AgCuS (Cmcm), self-trapped electron | r²SCAN (remark: no self-trapped carrier was found) | self-trapping energy 0.00 eV
ordered Mg0.5Cd0.5Te (Cm, monoclinic), Cd antisite on the Te site (CdTe), site 2a: 0.81 0 0.93 | r2SCAN+rVV10 with HSE06 band edges (remark: further charges may be stable) | ZPL of the conduction-band-to-defect transition (initial charge state +1) 1.22 eV | structural relaxation energy after a defect of charge +1 captures an electron 0.82 eV | mean phonon energy of the q → q − 1 electron-capture transition with q = +1 13 meV | Huang–Rhys factor S (lower bound, electron capture, q = +1) 65.0 | classical barrier for nonradiative electron capture in the +1 charge state 0.05 eV
ordered CuGa0.5Al0.5O2 (P-3m1, trigonal), F replacing O (FO), defect at 2d (1/3, 2/3, 0.09), optimal synthesis conditions for its formation | r2SCAN with HSE06 band edges | charge-state +1 formation energy (EF at the VB maximum) 0.55 eV | charge-state 0 formation energy (EF at the VB maximum) 3.34 eV | charge-state -1 formation energy (EF at the VB maximum) 6.49 eV
AgGa0.1In0.9Te2 (I-42d, tetragonal), random-alloy phase | r2SCAN+rVV10 | heat of mixing 1.0 meV/atom | mixing enthalpy interaction parameter 0.043 eV per shared site | density 5.94 g/cc | excess volume relative to Vegard's law 0.0 %